First-principles data

## PdPtSe2O6 [P-1], ε_[001] = -1%, uniaxial
r²SCAN+rVV10 results
hole mass (harmonic mean over directions): 2.360 m_e

## Sn6H16O4P2 [P-1], +1.5% equibiaxial strain in (100), other strain components zero
r²SCAN+D3(BJ) results
hole mass (harmonic mean over directions): 1.410 m_e
energy relative to the unstrained cell: 0.642 meV/atom
mean in-plane stress, positive in tension: 0.459 GPa

## ordered SnCd3S3.5Se0.5 [P3m1]
GGA-PBEsol results
remark: doubtful
hole mass (harmonic mean over directions): 0.400 m_e

## Sc2S2Se [R-3m]
r²SCAN+D3(BJ) results
hole mass (harmonic mean over directions): 0.941 m_e
shear modulus (Hill average): 21.86 GPa
Young's modulus (Hill average): 55.62 GPa
elastic constant C11: 120.4 GPa
elastic constant C12: 32.09 GPa

## C6H5FN2 [P-1]
rVV10 results
remark: doubtful
hole mass (harmonic mean over directions): 4.394 m_e

## InSbSeTe2 [R3m]
TASK results
hole mass (harmonic mean over directions): 0.408 m_e
median energy of the optical transitions: 3.057 eV

## Li2BaNb2O7 [I4/mmm], in the Li2SrNb2O7 lattice
SCAN results
hole mass (harmonic mean over directions): 1.542 m_e

## ordered Zn0.6Hg0.4S0.8Se0.2 [I-4m2]
revTPSS results
hole mass (harmonic mean over directions): 0.209 m_e

## PbSrPBr [R3m], +0.5% uniaxial strain along [1-100]
r²SCAN+rVV10 results
hole mass (harmonic mean over directions): 0.813 m_e
energy relative to the unstrained cell: 0.108 meV/atom
uniaxial stress, positive in tension: 0.248 GPa

## SnTeSe4 [C2/m]
mTASK results
hole mass (harmonic mean over directions): 0.482 m_e

## Li2MgSiS4 [I-4], +1% (001) biaxial strain
GGA-PBEsol results
remark: doubtful
hole mass (harmonic mean over directions): 1.255 m_e

## Zn3InAlSe6 [R3]
r²SCAN results
hole mass (harmonic mean over directions): 0.520 m_e

## Ga3Se2S [P3m1], +1.5% equibiaxial strain in (0001), other strain components zero
r²SCAN+D3(BJ) results
hole mass (harmonic mean over directions): 0.360 m_e
energy relative to the unstrained cell: 4.093 meV/atom
mean in-plane stress, positive in tension: 1.768 GPa

## ordered Hf0.25Zr0.75O2 [C222]
LAK results
remark: doubtful
hole mass (harmonic mean over directions): 1.996 m_e

## ordered K0.4Na0.6Br [C2/m]
r²SCAN results
remark: doubtful
hole mass (harmonic mean over directions): 1.381 m_e

## LiLuNiPb [F-43m], +1% biaxial strain in the (001) plane
DFT-LDA results
remark: doubtful: the gap is so narrow that the bands may be inverted
hole mass (harmonic mean over directions): 0.223 m_e

## PNO2F6 [C2/m], at 1 GPa
DFT-LDA results
remark: doubtful
hole mass (harmonic mean over directions): 5.234 m_e

## InAl5As3Sb3 [P3m1]
GGA-PBEsol results
hole mass (harmonic mean over directions): 0.167 m_e
shear modulus (Hill average): 30.99 GPa
Young's modulus (Hill average): 79.07 GPa
elastic constant C11: 105.0 GPa
elastic constant C12: 37.40 GPa

## YLuTa2O8 [I-4]
GGA-PBEsol results
hole mass (harmonic mean over directions): 1.886 m_e

## Pb2SBr2 [R-3m]
r²SCAN+rVV10 results
hole mass (harmonic mean over directions): 0.485 m_e
shear modulus (Hill average): 11.52 GPa
Young's modulus (Hill average): 29.68 GPa
elastic constant C11: 49.65 GPa
elastic constant C12: 16.33 GPa

## ordered LiIn0.5Al0.5Se0.75S1.25 [P1]
GGA-PBEsol results
remark: doubtful
hole mass (harmonic mean over directions): 0.668 m_e

## CdBi2O4 [C2/m]
GGA-PBEsol results
hole mass (harmonic mean over directions): 0.964 m_e
shear modulus (Hill average): 22.53 GPa
Young's modulus (Hill average): 59.53 GPa
Poisson's ratio (Hill average): 0.321
longitudinal speed of sound in a polycrystal: 3.082 km/s

## Ba3SSe2 [Immm], sheared by +4.5% between the [001] and [100] axes
GLLB-SC results
hole mass (harmonic mean over directions): 0.614 m_e

## SrCa3O12 [C2]
r²SCAN results
hole mass (harmonic mean over directions): 2.147 m_e
median energy of the optical transitions: 10.64 eV

## ordered SrCaSi0.5Ge0.5 [Imma], -1.5% (001) biaxial strain
GLLB-SC results
hole mass (harmonic mean over directions): 0.460 m_e

## SnGeO3 [Cmcm]
GGA-PBEsol results
remark: doubtful
hole mass (harmonic mean over directions): 0.497 m_e

## NiZrO3 [R-3]
HSE results
hole mass (harmonic mean over directions): 1.528 m_e
largest spin moment on one atom: 1.752 μB

## Ba2ScTaO6 [P4/mmm]
r²SCAN results
remark: doubtful
hole mass (harmonic mean over directions): 1.700 m_e

## LiH3NCl [P21]
OFR2 results
hole mass (harmonic mean over directions): 1.751 m_e

## CdIn2SiO6 [R3], ε_[0001] = +4.5%, uniaxial
GGA-PBEsol results
hole mass (harmonic mean over directions): 2.151 m_e
energy relative to the unstrained cell: 13.28 meV/atom
uniaxial stress, positive in tension: 8.727 GPa

## RbMgNaTe2 [I-4m2]
r²SCAN results
hole mass (harmonic mean over directions): 0.871 m_e

## CuAu-ordered In0.5Ga0.5P [P-4m2], in the InAlP2 lattice
GGA-PBEsol results
hole mass (harmonic mean over directions): 0.160 m_e